Calculated properties

Task: estimate the r2SCAN ΔSCF result for N on O's site next to Sn on Hf's site in monoclinic HfO2 [P21/c] (charge -1, on the O site with 4 Hf at 2.14 to 2.25 Å, atom: Hf with 6 O at 2.06 to 2.26 Å and 1 N at 2.19 Å, 2.2 Å from the defect) (remark: such values missed their lab check, which had only other elements; the frozen core may make Hf's shifts 10 to 20% too large).
Answer: core-level Hf 4f binding-energy shift (relative to the perfect crystal) -0.64 eV, initial-state part of the Hf 4f shift (relative to the perfect crystal) -0.55 eV and final-state (screening) part of the Hf 4f shift (relative to the perfect crystal) -0.09 eV

Task: estimate the r2SCAN ΔSCF on HSE06 geometries result for an added Hf atom (bonded to 6 O at 1.92 to 2.23 Å; 1.1 Å into the amorphous SiO2 from the interface) at interstitial Hf (charge -2; 1.1 Å into the amorphous SiO2 from the interface) in a stack of m-phase HfO2(001) on an amorphous SiO2 layer (remark: atoms' shifts narrowly missed their lab check; one small model of the interface; includes a wider rearrangement of the stack; atoms move off their sites; the frozen core made Hf's shifts 21% too large in test molecules; includes this model's interface dipole).
Answer: core-level Hf 4f binding-energy shift (relative to the mean line inside the monoclinic HfO2 without the defect) -1.46 eV

Q: What does PBEsol ΔSCF on HSE06 geometries give for a Hf atom (bonded to 6 O at 1.97 to 2.49 Å; 3.8 Å from the defect's centre; 0.5 Å into the amorphous HfO2 from the interface) at an O vacancy (charge 0; 4.1 Å into the amorphous HfO2 from the interface) in a stack of amorphous HfO2 on amorphous Al2O3 (remark: atoms' shifts narrowly missed their lab check; one small model of the interface; the frozen core made Hf's shifts 21% too large in test molecules)?
A: The core-level Hf 4f binding-energy shift (relative to the same atom without the defect) is -0.56 eV, the initial-state part of the Hf 4f shift (relative to the same atom without the defect) is 0.02 eV and the final-state (screening) part of the Hf 4f shift (relative to the same atom without the defect) is -0.58 eV.